{"formula": "GaSb with 10^18.77 zinc dopant atoms per cubic centimetre, synthesized at 600 °C with the anion share set to 0.5", "xc": "Our DFT code (r2SCAN)", "decimal logarithm of the hole number density per cubic centimetre": 18.86, "log₁₀(solubility/cm⁻³)": 20.66, "supersaturation Δμ [eV]": -0.823}
{"formula": "GaSb:Mg (33% AlSb, [Mg] = 10^16.6 cm⁻³, growth temperature 700 °C, anion share 0.5)", "xc": "VASP (PBEsol with hybrid band edges)", "decimal logarithm of the hole number density per cubic centimetre": 16.84, "log₁₀(solubility/cm⁻³)": 19.24, "supersaturation Δμ [eV]": -0.782}
{"formula": "WSe₂ with 10^17.5 niobium dopant atoms per cubic centimetre, synthesized at 1100 °C with the anion share set to 0.12", "xc": "Our DFT code (r2SCAN)", "decimal logarithm of the hole number density per cubic centimetre": 17.36, "acceptor energy level [eV]": 0.0823, "log₁₀(solubility/cm⁻³)": 21.08, "supersaturation Δμ [eV]": -1.55}
{"formula": "GaAs grown in a hydrogen ambient (10^−0.5 bar, 575 °C, anion share 0.5) with Be at a doping level of 10^18.35 cm⁻³ and given a post-growth anneal at 575 °C", "xc": "VASP (PBEsol)", "decimal logarithm of the hole number density per cubic centimetre": 18.35, "acceptor energy level [eV]": 0.0202, "log₁₀(solubility/cm⁻³)": 20.45, "supersaturation Δμ [eV]": -0.740}